Simulation summary

Formula; Space group; System; Method; Electron work function [eV]
hexagonal CaLaIn (10-10); P63/mmc; -; r2SCAN meta-GGA; 3.1
ThCr2Si2C; P4/mmm; (101) surface, no spin; DFT-LDA; 4.5
monoclinic La5In2 (010); C2/c; -; r2SCAN meta-GGA; 3.0
tetragonal MoSi (001); P4/nmm; -; DFT (PBEsol); 4.3
K2Au3; Immm; (112) surface; r2SCAN meta-GGA; 2.7
Hf2AlN MAX phase (10-10); -; -; DFT (PBEsol); 3.8
orthorhombic Ni3Sn (021); Pmmn; NM calculation; r2SCAN meta-GGA; 4.7
Heusler Pd2HfAl (331); Fm-3m; -; r2SCAN meta-GGA; 4.4
Mg2MnPd6; P42/mnm; (201) surface; r2SCAN meta-GGA; 4.3
orthorhombic Ti2ZnAl3 (100); Cmmm; -; r2SCAN meta-GGA; 4.2
L12 Pt3Zn; Pm-3m; (110) surface; r2SCAN meta-GGA; 5.0
Sc3Rh2In3; P-62m; (10-10) surface; r2SCAN meta-GGA; 4.0